Relaxed structures from a DFT study of Ta substituting for Al at the coincidence interface of RuAl(110) with O-terminated α-quartz SiO2(0001)

They can include metastable forms and reference structures, such as a clean host or a free molecule. Learned potentials proposed many of the starting structures, and made any amorphous part.

A periodic cell (Al65O72Ru66Si30Ta), relaxed in r2SCAN with the first 38 atoms held:
234
Lattice="0 8.4365 0 -14.9137 0 0 -0.4803 -0.4658 24.4985" pbc="T T T"
Si -7.204 1.386 21.048
Si -12.244 1.448 21.085
Si -4.684 5.603 21.059
Si -9.737 5.685 21.062
Si -2.287 1.564 21.209
Si -14.626 5.866 21.15
O -5.94 1.934 21.897
O -3.353 5.96 21.913
O -13.342 0.714 22.037
O -10.944 1.733 22.004
O -10.786 4.905 22.041
O -5.75 5.009 22.131
O -13.321 6.007 22.081
O -8.534 6.11 22.073
O -8.107 0.61 22.187
O -1.005 1.626 22.215
O -3.445 1.168 22.319
O -0.766 5.387 22.341
Al -2.356 5.418 23.339
Al -5.171 1.172 23.378
Al -14.395 1.254 23.397
Ru -10.044 3.383 23.498
Ru -6.549 3.363 23.513
Al -11.093 0.989 23.643
Al -8.234 5.227 23.639
Al -11.251 5.661 23.627
Ru -9.485 7.542 23.556
Ru -12.856 7.611 23.581
Ru -3.693 7.573 23.608
Al -8.305 1.555 23.715
Ru -0.801 3.388 23.709
Al -14.129 5.356 23.68
Ru -6.838 7.683 23.672
Al -2.236 1.227 23.808
Ru -3.743 3.349 23.796
Al -5.337 5.646 23.759
Ru -0.823 7.485 23.801
Ru -12.723 3.238 23.884
Ru -6.239 1.719 1.101
Ru -12.245 1.819 1.053
Ru -3.239 5.912 1.112
Ru -9.243 5.96 1.139
Ru -0.343 6.012 1.145
Ru -9.26 1.729 1.18
Ru -0.244 1.704 1.195
Ru -3.336 1.763 1.185
Al -7.765 3.844 1.164
Al -4.841 3.87 1.247
Ru -12.216 5.929 1.179
Ru -6.3 5.966 1.181
Al -10.739 8.052 1.158
Al -4.756 8.056 1.2
Al -1.739 3.822 1.294
Al -13.816 3.898 1.324
Al -10.635 3.878 1.313
Al -13.648 8.064 1.26
Al -7.777 8.068 1.257
Al -1.86 8.108 1.278
Al -13.693 1.732 3.311
Al -10.754 1.744 3.296
Al -7.723 1.72 3.277
Al -4.809 1.744 3.304
Al -1.785 1.728 3.296
Ru -12.227 3.85 3.341
Ru -9.213 3.828 3.343
Ru -3.286 3.836 3.315
Ru -6.287 3.858 3.294
Al -10.716 5.944 3.315
Al -4.748 5.947 3.274
Al -13.726 5.959 3.319
Al -7.784 5.968 3.308
Al -1.796 5.958 3.313
Ru -12.202 8.054 3.311
Ru -9.26 8.068 3.308
Ru -6.255 8.052 3.32
Ru -3.303 8.067 3.312
Ru -0.287 8.059 3.305
Ru -0.301 3.843 3.375
Ru -12.231 1.707 5.43
Ru -9.225 1.75 5.424
Ru -6.261 1.734 5.426
Ru -3.288 1.738 5.394
Ru -0.283 1.738 5.42
Al -10.761 3.838 5.421
Al -7.709 3.845 5.436
Al -4.783 3.85 5.396
Al -1.809 3.841 5.446
Ru -0.309 5.949 5.437
Ru -6.256 5.958 5.4
Ru -3.27 5.958 5.409
Al -13.748 8.05 5.408
Al -10.696 8.06 5.422
Al -7.778 8.059 5.418
Al -4.759 8.066 5.429
Al -1.775 8.072 5.388
Al -13.678 3.849 5.464
Ru -9.245 5.926 5.46
Ru -12.217 5.97 5.465
Al -10.736 1.734 7.446
Al -7.729 1.709 7.527
Al -4.733 1.742 7.538
Al -13.71 1.76 7.524
Al -1.808 1.757 7.462
Ru -0.282 3.834 7.537
Ru -3.334 3.86 7.516
Al -13.758 5.93 7.516
Al -7.725 5.983 7.494
Al -4.75 5.978 7.468
Ru -6.264 8.079 7.508
Ru -3.202 8.073 7.5
Ru -9.203 3.832 7.582
Ru -6.282 3.832 7.596
Al -10.724 5.953 7.56
Al -1.785 5.958 7.579
Ru -12.261 8.067 7.561
Ru -9.304 8.063 7.646
Ru -0.267 8.08 7.59
Ru -12.135 3.855 7.692
Al -4.696 8.191 9.432
Al -1.84 3.948 9.469
Ru -9.305 1.627 9.582
Ru -12.172 1.737 9.632
Ru -6.208 5.939 9.599
Ru -9.162 5.999 9.632
Ru -0.326 1.689 9.71
Ru -6.211 1.775 9.72
Al -13.883 3.78 9.671
Al -4.732 3.822 9.693
Ru -7.847 3.863 9.693
Ru -12.32 5.799 9.691
Ru -13.591 7.965 9.722
Al -1.781 7.999 9.691
Al -7.553 8.073 9.665
Ru -3.123 1.777 9.788
Ru -0.283 5.936 9.79
Ru -3.391 6.018 9.766
Ru -11.014 7.997 9.773
Ru -10.426 3.81 9.851
Al -7.829 1.871 11.51
Ru -9.293 7.873 11.46
Ta -13.775 1.275 11.633
Ru -12.279 3.597 11.567
Al -4.885 6.728 11.615
Al -4.653 1.564 11.727
Al -1.97 5.65 11.734
Al -10.808 5.88 11.655
Al -7.588 5.924 11.749
Al -1.555 2.538 11.76
Al -10.546 1.831 11.932
Al -13.62 6.334 11.987
O -2.317 3.992 12.646
O -4.664 -0.042 12.667
O -7.612 4.541 12.801
O -14.451 7.979 12.826
O -8.955 2.401 12.874
O -13.608 4.675 12.893
O -6.307 6.695 12.883
O -10.467 0.387 13.048
O -15.052 2.422 13.018
O -11.959 6.631 12.961
O -4.581 2.66 13.088
O -1.796 6.636 13.147
Si -8.425 3.643 13.806
Si -3.507 3.619 13.756
Si -0.821 7.674 13.845
Si -5.739 7.904 13.818
Si -14.147 3.507 13.887
Si -11.244 7.729 13.945
O -1.697 0.526 14.332
O -6.83 0.55 14.3
O -4.207 4.961 14.325
O -9.655 4.437 14.517
O -12.995 2.678 14.722
O -12.361 0.107 14.78
O -2.746 2.876 14.973
O -7.479 3.015 14.967
O -15.026 4.335 14.964
O -10.219 6.977 14.954
O -5.003 7.308 15.121
O -15.073 7.026 15.174
Si -12.379 1.478 15.64
Si -2.134 1.509 15.551
Si -7.109 1.567 15.563
Si -9.68 5.614 15.641
Si -4.495 5.858 15.642
Si -14.682 5.633 15.865
O -10.871 1.782 16.157
O -13.109 5.689 16.222
O -8.183 5.828 16.218
O -5.76 1.684 16.43
O -0.823 1.877 16.406
O -3.111 6.044 16.446
O -3.232 0.86 16.547
O -8.344 1.029 16.459
O -5.635 5.216 16.599
O -13.286 1.193 16.941
O -10.642 5.167 16.86
Si -9.739 1.322 17.237
O -0.614 5.465 17.221
Si -7.074 5.405 17.33
Si -4.581 1.139 17.39
Si -12.116 5.418 17.466
Si -14.753 1.379 17.57
Si -2.159 5.551 17.648
O -10.148 -0.049 18.005
O -5.007 -0.253 18.072
O -7.482 4.033 18.086
O -2.612 4.086 18.121
O -0.39 -0.01 18.181
O -9.578 2.509 18.322
O -12.621 4.108 18.262
O -7.004 6.573 18.448
O -12.102 6.686 18.467
O -4.35 2.215 18.58
O -14.68 2.489 18.74
O -2.224 6.61 18.868
Si -8.579 3.474 19.151
Si -6.034 7.626 19.187
Si -11.103 7.759 19.158
Si -3.55 3.434 19.25
Si -13.648 3.553 19.379
Si -1.243 7.779 19.384
O -6.893 0.394 19.814
O -11.967 0.523 19.794
O -4.538 4.551 19.838
O -9.354 4.715 19.823
O -14.521 4.756 20.002
O -2.182 0.448 20.073
O -10.29 7.036 20.349
O -7.92 2.655 20.364
O -5.216 6.969 20.397
O -2.62 2.956 20.493
O -15.128 7.24 20.502
O -12.826 2.864 20.572

A periodic cell (Al65O72Ru66Si30Ta), relaxed in r2SCAN with the first 38 atoms held:
234
Lattice="0 8.4365 0 -14.9137 0 0 -0.4803 -0.4658 24.4985" pbc="T T T"
Si -7.204 1.386 21.048
Si -12.244 1.448 21.085
Si -4.684 5.603 21.059
Si -9.737 5.685 21.062
Si -2.287 1.564 21.209
Si -14.626 5.866 21.15
O -5.94 1.934 21.897
O -3.353 5.96 21.913
O -13.342 0.714 22.037
O -10.944 1.733 22.004
O -10.786 4.905 22.041
O -5.75 5.009 22.131
O -13.321 6.007 22.081
O -8.534 6.11 22.073
O -8.107 0.61 22.187
O -1.005 1.626 22.215
O -3.445 1.168 22.319
O -0.766 5.387 22.341
Al -2.356 5.418 23.339
Al -5.171 1.172 23.378
Al -14.395 1.254 23.397
Ru -10.044 3.383 23.498
Ru -6.549 3.363 23.513
Al -11.093 0.989 23.643
Al -8.234 5.227 23.639
Al -11.251 5.661 23.627
Ru -9.485 7.542 23.556
Ru -12.856 7.611 23.581
Ru -3.693 7.573 23.608
Al -8.305 1.555 23.715
Ru -0.801 3.388 23.709
Al -14.129 5.356 23.68
Ru -6.838 7.683 23.672
Al -2.236 1.227 23.808
Ru -3.743 3.349 23.796
Al -5.337 5.646 23.759
Ru -0.823 7.485 23.801
Ru -12.723 3.238 23.884
Ru -6.24 1.721 1.103
Ru -12.247 1.82 1.052
Ru -3.242 5.915 1.111
Ru -9.244 5.961 1.14
Ru -0.342 6.016 1.146
Ru -9.263 1.732 1.181
Ru -0.245 1.704 1.197
Ru -3.337 1.765 1.185
Al -7.767 3.845 1.161
Al -4.843 3.873 1.248
Ru -12.217 5.932 1.178
Ru -6.303 5.969 1.178
Al -10.738 8.053 1.155
Al -4.757 8.058 1.2
Al -1.741 3.825 1.291
Al -13.818 3.9 1.323
Al -10.636 3.88 1.312
Al -13.649 8.066 1.259
Al -7.782 8.072 1.254
Al -1.864 8.11 1.277
Al -13.696 1.74 3.323
Al -7.736 1.727 3.284
Al -1.791 1.736 3.305
Al -10.754 1.75 3.306
Al -4.807 1.751 3.311
Ru -9.217 3.835 3.342
Ru -3.287 3.845 3.311
Ru -12.228 3.851 3.337
Ru -6.293 3.863 3.29
Al -10.722 5.949 3.316
Al -13.724 5.965 3.315
Al -7.785 5.974 3.308
Al -4.755 5.955 3.271
Al -1.8 5.968 3.309
Ru -12.201 8.064 3.303
Ru -9.264 8.074 3.308
Ru -6.265 8.062 3.312
Ru -3.304 8.075 3.311
Ru -0.292 8.07 3.3
Ru -0.306 3.851 3.372
Ru -12.232 1.714 5.45
Ru -6.271 1.749 5.422
Ru -3.287 1.743 5.415
Ru -0.291 1.74 5.44
Ru -9.243 1.76 5.447
Al -10.764 3.847 5.421
Al -7.717 3.856 5.43
Al -4.788 3.859 5.385
Al -1.821 3.854 5.43
Ru -6.259 5.968 5.398
Ru -3.278 5.982 5.409
Ru -0.311 5.972 5.43
Al -13.732 8.061 5.381
Al -10.704 8.069 5.417
Al -7.784 8.075 5.416
Al -4.782 8.081 5.403
Al -1.78 8.084 5.392
Al -13.678 3.857 5.451
Ru -9.246 5.94 5.456
Ru -12.221 5.974 5.461
Al -10.773 1.729 7.518
Al -7.738 1.719 7.531
Al -13.708 1.78 7.538
Al -4.759 1.768 7.527
Al -1.798 1.784 7.516
Ru -3.347 3.879 7.509
Ru -0.3 3.868 7.502
Al -13.751 5.93 7.512
Al -10.733 5.951 7.541
Al -7.73 6.002 7.481
Al -4.763 5.987 7.473
Ru -6.263 8.096 7.504
Ru -3.215 8.09 7.522
Ru -9.207 3.84 7.59
Ru -6.293 3.852 7.586
Al -1.798 5.965 7.557
Ru -12.273 8.055 7.56
Ru -9.325 8.078 7.645
Ru -0.269 8.079 7.596
Ru -12.133 3.838 7.688
Al -1.841 3.937 9.448
Al -4.736 8.187 9.449
Ru -9.298 1.668 9.607
Al -13.874 3.872 9.586
Ru -9.172 6.033 9.606
Ru -6.228 5.976 9.599
Ru -6.221 1.792 9.722
Ru -0.294 1.789 9.672
Ru -7.827 3.898 9.695
Al -4.792 3.865 9.693
Ru -12.305 5.865 9.663
Ru -13.589 8.038 9.716
Al -7.571 8.105 9.659
Ta -1.777 8.097 9.707
Ru -12.271 1.787 9.827
Ru -3.211 1.816 9.769
Ru -10.387 3.876 9.847
Ru -3.373 6.009 9.778
Ru -0.307 5.953 9.809
Ru -11.006 8.066 9.752
Al -7.81 1.88 11.523
Ru -12.219 3.578 11.459
Ru -9.289 7.884 11.471
Al -10.817 5.915 11.635
Al -4.885 6.71 11.615
Al -4.656 1.556 11.742
Al -1.54 2.518 11.703
Al -14.099 1.08 11.803
Al -1.966 5.614 11.761
Al -7.601 5.938 11.755
Al -13.619 6.259 11.932
Al -10.5 1.821 11.983
O -4.669 -0.054 12.665
O -2.274 3.95 12.661
O -7.637 4.544 12.797
O -13.553 4.603 12.846
O -14.49 7.997 12.829
O -8.925 2.379 12.907
O -11.984 6.625 12.942
O -6.3 6.674 12.896
O -14.95 2.34 12.979
O -10.465 0.372 13.074
O -4.562 2.642 13.109
O -1.823 6.629 13.161
Si -8.409 3.637 13.825
Si -3.481 3.596 13.768
Si -5.732 7.889 13.823
Si -14.091 3.457 13.863
Si -11.262 7.705 13.943
Si -0.837 7.656 13.863
O -6.819 0.538 14.31
O -4.18 4.946 14.323
O -1.7 0.51 14.361
O -9.646 4.402 14.548
O -12.943 2.657 14.716
O -12.368 0.073 14.801
O -14.99 4.301 14.912
O -10.236 6.94 14.943
O -2.73 2.868 14.999
O -7.44 3.016 14.97
O -4.982 7.297 15.119
O -15.062 6.985 15.162
Si -12.353 1.454 15.644
Si -2.116 1.502 15.577
Si -7.083 1.565 15.568
Si -9.677 5.599 15.649
Si -4.481 5.845 15.638
Si -14.667 5.587 15.842
O -10.841 1.75 16.147
O -13.098 5.654 16.214
O -8.177 5.83 16.215
O -5.726 1.679 16.424
O -0.791 1.873 16.406
O -3.1 6.034 16.446
O -8.312 1.033 16.475
O -3.201 0.858 16.589
O -5.629 5.209 16.59
O -10.629 5.163 16.879
O -13.256 1.2 16.955
Si -9.716 1.314 17.242
O -0.607 5.408 17.19
Si -7.067 5.403 17.325
Si -4.566 1.135 17.406
Si -12.109 5.415 17.468
Si -14.727 1.377 17.577
Si -2.144 5.533 17.64
O -10.127 -0.053 18.015
O -5.001 -0.257 18.079
O -7.478 4.033 18.083
O -2.612 4.075 18.124
O -0.368 -0.012 18.183
O -9.574 2.509 18.32
O -12.609 4.112 18.279
O -6.997 6.569 18.444
O -12.104 6.698 18.451
O -4.356 2.212 18.598
O -14.669 2.487 18.747
O -2.19 6.601 18.853
Si -8.575 3.475 19.149
Si -6.034 7.625 19.189
Si -11.102 7.761 19.155
Si -3.55 3.434 19.256
Si -13.643 3.556 19.387
Si -1.23 7.781 19.383
O -6.895 0.392 19.814
O -11.964 0.528 19.79
O -4.537 4.555 19.836
O -9.349 4.716 19.822
O -14.524 4.758 20
O -2.176 0.449 20.068
O -10.3 7.031 20.35
O -7.917 2.656 20.363
O -5.217 6.971 20.402
O -2.619 2.959 20.499
O -15.124 7.245 20.508
O -12.827 2.868 20.584

A periodic cell (Al65O72Ru66Si30Ta), relaxed in r2SCAN with the first 38 atoms held:
234
Lattice="0 8.4365 0 -14.9137 0 0 -0.4803 -0.4658 24.4985" pbc="T T T"
Si -7.204 1.386 21.048
Si -12.244 1.448 21.085
Si -4.684 5.603 21.059
Si -9.737 5.685 21.062
Si -2.287 1.564 21.209
Si -14.626 5.866 21.15
O -5.94 1.934 21.897
O -3.353 5.96 21.913
O -13.342 0.714 22.037
O -10.944 1.733 22.004
O -10.786 4.905 22.041
O -5.75 5.009 22.131
O -13.321 6.007 22.081
O -8.534 6.11 22.073
O -8.107 0.61 22.187
O -1.005 1.626 22.215
O -3.445 1.168 22.319
O -0.766 5.387 22.341
Al -2.356 5.418 23.339
Al -5.171 1.172 23.378
Al -14.395 1.254 23.397
Ru -10.044 3.383 23.498
Ru -6.549 3.363 23.513
Al -11.093 0.989 23.643
Al -8.234 5.227 23.639
Al -11.251 5.661 23.627
Ru -9.485 7.542 23.556
Ru -12.856 7.611 23.581
Ru -3.693 7.573 23.608
Al -8.305 1.555 23.715
Ru -0.801 3.388 23.709
Al -14.129 5.356 23.68
Ru -6.838 7.683 23.672
Al -2.236 1.227 23.808
Ru -3.743 3.349 23.796
Al -5.337 5.646 23.759
Ru -0.823 7.485 23.801
Ru -12.723 3.238 23.884
Ru -6.243 1.721 1.103
Ru -12.247 1.819 1.052
Ru -3.242 5.913 1.108
Ru -9.246 5.961 1.138
Ru -0.343 6.013 1.143
Ru -9.265 1.731 1.181
Ru -0.245 1.704 1.195
Ru -3.339 1.765 1.182
Al -7.77 3.845 1.162
Al -4.846 3.871 1.243
Ru -12.217 5.93 1.177
Ru -6.304 5.969 1.176
Al -10.741 8.053 1.157
Al -4.76 8.058 1.197
Al -1.741 3.823 1.291
Al -13.817 3.899 1.322
Al -10.637 3.879 1.313
Al -13.649 8.065 1.258
Al -7.781 8.072 1.257
Al -1.863 8.108 1.275
Al -13.692 1.733 3.317
Al -10.758 1.746 3.307
Al -7.738 1.724 3.286
Al -4.814 1.749 3.305
Al -1.793 1.733 3.295
Ru -12.23 3.846 3.339
Ru -9.221 3.832 3.344
Ru -3.293 3.84 3.304
Ru -6.296 3.861 3.288
Al -10.724 5.946 3.313
Al -13.726 5.96 3.31
Al -7.788 5.973 3.3
Al -4.757 5.952 3.261
Al -1.801 5.961 3.304
Ru -12.206 8.058 3.309
Ru -9.268 8.073 3.308
Ru -6.262 8.06 3.316
Ru -3.308 8.072 3.307
Ru -0.292 8.066 3.3
Ru -0.304 3.843 3.369
Ru -6.271 1.745 5.424
Ru -3.292 1.744 5.395
Ru -0.292 1.741 5.419
Ru -9.25 1.76 5.45
Al -10.773 3.84 5.429
Al -1.826 3.85 5.425
Al -7.717 3.852 5.429
Al -4.791 3.855 5.38
Ru -9.243 5.936 5.447
Ru -6.261 5.968 5.39
Ru -3.289 5.969 5.39
Ru -0.31 5.952 5.416
Al -13.751 8.053 5.402
Al -10.706 8.063 5.423
Al -7.789 8.075 5.414
Al -4.768 8.078 5.421
Al -1.781 8.074 5.383
Ru -12.239 1.702 5.454
Al -13.678 3.849 5.458
Ru -12.226 5.967 5.45
Al -10.782 1.724 7.524
Al -7.742 1.721 7.532
Al -13.728 1.763 7.544
Al -4.744 1.756 7.53
Al -1.803 1.757 7.474
Ru -3.351 3.873 7.499
Ru -0.31 3.853 7.503
Al -13.764 5.92 7.504
Al -10.72 5.937 7.508
Al -7.725 5.996 7.476
Al -4.76 5.993 7.465
Al -1.819 5.969 7.515
Ru -6.273 8.097 7.5
Ru -3.218 8.083 7.491
Ru -9.205 3.841 7.588
Ru -6.285 3.848 7.583
Ru -12.269 8.017 7.565
Ru -9.317 8.074 7.644
Ru -0.264 8.057 7.579
Ru -12.154 3.835 7.701
Al -1.865 3.952 9.443
Al -4.708 8.204 9.425
Ru -9.301 1.69 9.608
Al -13.945 3.856 9.614
Ru -12.311 5.891 9.641
Ru -6.222 5.973 9.592
Ru -9.174 6.056 9.6
Ru -0.372 1.746 9.664
Ru -6.218 1.804 9.715
Ru -7.82 3.917 9.69
Al -4.745 3.856 9.686
Al -1.793 8.048 9.669
Ru -13.611 8.136 9.705
Al -7.558 8.116 9.651
Ru -12.28 1.836 9.842
Ru -3.155 1.795 9.765
Ru -10.385 3.894 9.844
Ru -3.384 6.034 9.765
Ru -0.344 5.975 9.789
Ru -11.02 8.108 9.757
Ru -9.283 7.924 11.448
Al -7.808 1.893 11.518
Ru -12.242 3.642 11.456
Al -10.79 5.935 11.626
Al -4.886 6.737 11.603
Al -4.663 1.577 11.718
Al -1.531 2.552 11.716
Ta -13.716 6.23 11.695
Al -14.1 1.103 11.8
Al -2 5.653 11.75
Al -7.598 5.963 11.752
Al -10.508 1.865 12
O -4.655 -0.031 12.655
O -2.278 3.974 12.655
O -7.619 4.576 12.802
O -14.541 8.045 12.819
O -8.915 2.415 12.901
O -13.541 4.55 12.912
O -6.294 6.705 12.884
O -14.97 2.339 12.99
O -11.87 6.612 12.972
O -10.435 0.407 13.083
O -4.552 2.656 13.089
O -1.835 6.623 13.179
Si -3.48 3.609 13.764
Si -8.395 3.665 13.824
Si -5.718 7.912 13.815
Si -14.109 3.413 13.919
Si -0.861 7.663 13.872
Si -11.195 7.72 13.958
O -6.803 0.561 14.306
O -4.185 4.951 14.325
O -1.725 0.506 14.379
O -9.632 4.434 14.546
O -12.34 0.049 14.805
O -12.974 2.611 14.766
O -15.003 4.291 14.941
O -2.727 2.876 14.992
O -7.434 3.034 14.972
O -10.163 6.99 14.979
O -15.05 6.986 15.149
O -4.974 7.309 15.112
Si -2.121 1.513 15.586
Si -7.078 1.581 15.567
Si -4.474 5.858 15.637
Si -12.352 1.412 15.671
Si -9.652 5.618 15.661
Si -14.666 5.593 15.847
O -10.847 1.741 16.168
O -13.096 5.651 16.214
O -8.153 5.822 16.233
O -5.726 1.693 16.43
O -0.78 1.871 16.399
O -3.089 6.047 16.439
O -8.308 1.042 16.468
O -3.201 0.879 16.606
O -5.609 5.221 16.605
O -10.623 5.174 16.873
O -13.258 1.141 16.976
Si -9.706 1.314 17.249
O -0.605 5.431 17.199
Si -7.046 5.399 17.342
Si -4.572 1.145 17.415
Si -12.103 5.419 17.466
Si -14.73 1.365 17.581
Si -2.145 5.537 17.641
O -10.107 -0.052 18.029
O -5.004 -0.253 18.079
O -7.455 4.027 18.098
O -2.615 4.075 18.113
O -0.395 -0.012 18.185
O -9.563 2.516 18.318
O -12.601 4.116 18.28
O -12.098 6.705 18.445
O -6.989 6.564 18.462
O -4.365 2.217 18.611
O -14.66 2.488 18.737
O -2.205 6.592 18.864
Si -8.567 3.478 19.154
Si -6.029 7.628 19.196
Si -11.097 7.763 19.157
Si -3.547 3.437 19.256
Si -13.638 3.558 19.384
Si -1.245 7.775 19.389
O -6.895 0.396 19.812
O -11.963 0.53 19.79
O -4.532 4.56 19.834
O -9.344 4.721 19.82
O -14.521 4.759 19.998
O -2.189 0.443 20.074
O -7.922 2.657 20.372
O -10.303 7.031 20.355
O -5.211 6.977 20.408
O -2.611 2.959 20.494
O -15.128 7.243 20.507
O -12.826 2.867 20.582

A slab (Al65O72Ru66Si30Ta, net moment 2 μB), relaxed in r2SCAN with the first 38 atoms held:
234
Lattice="0 8.4365 0 -14.9137 0 0 0 0 36.77" pbc="T T F"
Si -7.204 1.386 15.148
Si -12.244 1.448 15.185
Si -4.684 5.603 15.159
Si -9.737 5.685 15.162
Si -14.626 5.866 15.25
Si -2.287 1.564 15.309
O -5.94 1.934 15.997
O -3.353 5.96 16.013
O -13.342 0.714 16.137
O -10.944 1.733 16.104
O -10.786 4.905 16.141
O -5.75 5.009 16.231
O -13.321 6.007 16.181
O -8.534 6.11 16.173
O -8.107 0.61 16.287
O -1.005 1.626 16.315
O -3.445 1.168 16.419
O -0.766 5.387 16.441
Al -2.356 5.418 17.439
Al -5.171 1.172 17.478
Al -14.395 1.254 17.497
Ru -10.044 3.383 17.598
Ru -6.549 3.363 17.613
Al -11.093 0.989 17.743
Al -8.234 5.227 17.739
Al -11.251 5.661 17.727
Ru -9.485 7.542 17.656
Ru -12.856 7.611 17.681
Ru -3.693 7.573 17.708
Al -8.305 1.555 17.815
Ru -0.801 3.388 17.809
Al -14.129 5.356 17.78
Ru -6.838 7.683 17.772
Al -2.236 1.227 17.909
Ru -3.743 3.349 17.896
Al -5.337 5.646 17.859
Ru -0.823 7.485 17.901
Ru -12.723 3.238 17.984
O -13.851 2.838 6.516
O -3.94 2.79 6.52
O -1.363 6.989 6.504
O -8.907 2.719 6.586
O -11.407 6.955 6.597
O -6.419 6.984 6.591
O -14.807 1.983 7.496
O -4.861 2.014 7.595
O -12.311 6.102 7.625
O -2.321 6.218 7.551
O -9.785 1.904 7.669
O -7.321 6.194 7.673
Si -13.894 3.189 8.094
Si -8.885 3.176 8.137
Si -3.903 3.24 8.072
Si -6.386 7.44 8.142
Si -1.37 7.438 8.057
Si -11.425 7.354 8.165
O -2.023 0.367 8.548
O -9.603 4.503 8.648
O -4.53 4.609 8.582
O -12.162 0.229 8.693
O -7.046 0.357 8.65
O -14.597 4.505 8.655
O -2.671 2.877 9.045
O -12.681 2.799 9.082
O -7.62 2.885 9.101
O -10.179 7.028 9.141
O -5.139 7.108 9.112
O -0.158 7.074 9.058
Si -2.125 1.498 9.686
Si -14.579 5.693 9.74
Si -4.608 5.717 9.746
Si -12.166 1.428 9.768
Si -7.102 1.506 9.776
Si -9.632 5.644 9.783
O -10.678 1.659 10.346
O -13.098 5.897 10.349
O -0.686 1.807 10.356
O -8.163 5.869 10.413
O -3.164 5.987 10.425
O -5.651 1.75 10.45
O -3.145 0.978 10.83
O -8.156 1.051 10.916
O -5.642 5.191 10.874
O -13.168 1.053 10.991
O -10.643 5.182 10.966
O -0.664 5.326 10.96
Si -4.581 1.187 11.531
Si -9.639 1.252 11.515
Si -7.1 5.387 11.538
Si -14.644 1.339 11.579
Si -12.116 5.462 11.561
Si -2.138 5.508 11.582
O -5.073 8.215 12.143
O -0.334 0.001 12.245
O -7.545 3.987 12.212
O -2.606 4.081 12.176
O -10.071 8.3 12.213
O -12.646 4.135 12.306
O -9.653 2.457 12.59
O -12.093 6.668 12.631
O -4.419 2.253 12.74
O -14.619 2.487 12.719
O -7.03 6.535 12.671
O -2.111 6.603 12.781
Si -8.616 3.459 13.312
Si -3.534 3.455 13.337
Si -6.039 7.633 13.307
Si -11.106 7.739 13.321
Si -13.642 3.555 13.438
Si -1.216 7.783 13.425
O -6.902 0.408 13.913
O -11.974 0.524 13.895
O -4.506 4.581 13.928
O -9.375 4.741 13.912
O -14.522 4.74 14.098
O -2.16 0.431 14.164
O -7.92 2.687 14.529
O -5.181 6.995 14.503
O -10.321 7.054 14.541
O -12.827 2.853 14.633
O -2.597 2.951 14.567
O -0.221 7.22 14.565
Ru -12.732 1.355 19.648
Ru -6.72 1.247 19.701
Ru -3.725 5.443 19.713
Ru -9.725 5.492 19.737
Ru -0.829 5.542 19.744
Ru -0.732 1.233 19.796
Ru -9.741 1.259 19.776
Ru -3.823 1.292 19.783
Al -8.246 3.376 19.758
Al -5.329 3.402 19.845
Ru -12.7 5.441 19.76
Ru -6.783 5.499 19.776
Al -11.222 7.583 19.755
Al -5.239 7.584 19.802
Al -14.318 3.423 19.931
Al -11.104 3.403 19.913
Al -2.228 3.352 19.894
Al -14.137 7.593 19.855
Al -8.262 7.599 19.858
Al -2.345 7.638 19.883
Al -8.215 1.248 21.874
Al -14.184 1.268 21.916
Al -11.24 1.277 21.892
Al -5.292 1.275 21.909
Al -2.282 1.258 21.897
Ru -12.709 3.38 21.926
Ru -9.694 3.366 21.94
Ru -6.782 3.383 21.893
Ru -3.783 3.369 21.912
Al -14.216 5.49 21.896
Al -11.206 5.478 21.899
Al -8.258 5.505 21.901
Al -5.248 5.477 21.872
Al -2.29 5.493 21.917
Ru -12.694 7.593 21.898
Ru -9.749 7.602 21.911
Ru -6.741 7.588 21.921
Ru -3.792 7.596 21.924
Ru -0.777 7.594 21.917
Ru -0.796 3.374 21.972
Ru -12.719 1.247 24.032
Ru -9.725 1.278 24.013
Ru -6.758 1.266 24.021
Ru -3.776 1.262 24.009
Ru -0.786 1.266 24.02
Al -14.16 3.374 24.036
Al -11.233 3.374 24.024
Al -8.217 3.377 24.046
Al -5.293 3.372 23.997
Al -2.311 3.375 24.015
Ru -12.723 5.501 24.024
Ru -9.728 5.471 24.027
Ru -6.745 5.485 24.008
Ru -3.785 5.49 24.013
Ru -0.782 5.484 24.021
Al -14.214 7.593 24.03
Al -11.218 7.592 24.031
Al -8.26 7.591 24.03
Al -5.261 7.596 24.042
Al -2.265 7.591 24.029
Al -11.222 1.27 26.036
Al -11.232 5.481 26.036
Al -8.23 1.236 26.09
Al -2.282 1.246 26.102
Al -14.226 1.282 26.106
Al -5.258 1.262 26.126
Ru -3.821 3.376 26.083
Ru -0.78 3.376 26.096
Al -14.222 5.468 26.106
Al -8.22 5.515 26.085
Al -5.262 5.489 26.128
Al -2.283 5.504 26.102
Ru -6.749 7.595 26.143
Ru -3.743 7.593 26.133
Ru -9.68 3.378 26.24
Ru -6.807 3.374 26.195
Ru -9.822 7.591 26.239
Ru -0.729 7.593 26.227
Ru -12.656 3.374 26.278
Ru -12.77 7.595 26.268
Al -2.333 3.375 27.984
Ru -9.777 1.198 28.139
Ru -9.776 5.553 28.134
Ru -12.651 1.321 28.153
Al -5.259 3.375 28.174
Ru -12.651 5.429 28.154
Al -8.148 7.595 28.211
Al -5.225 7.594 28.158
Ru -0.812 1.238 28.3
Ru -6.754 1.28 28.265
Ru -3.731 1.271 28.325
Ru -6.755 5.472 28.264
Ru -3.732 5.478 28.327
Ru -0.81 5.511 28.301
Al -2.293 7.592 28.256
Ta -14.323 3.374 28.352
Ru -8.361 3.375 28.442
Ru -10.937 3.377 28.526
Ru -14.081 7.594 28.491
Ru -11.443 7.592 28.485
Al -5.259 1.265 30.138
Al -5.262 5.481 30.139
Al -14.095 1.146 30.209
Al -8.344 1.433 30.166
Al -2.221 2.003 30.232
Al -2.221 4.746 30.23
Al -8.345 5.317 30.165
Al -14.094 5.603 30.208
Ru -9.624 7.593 30.225
Al -11.203 1.206 30.278
Ru -12.679 3.375 30.284
Al -11.201 5.543 30.278
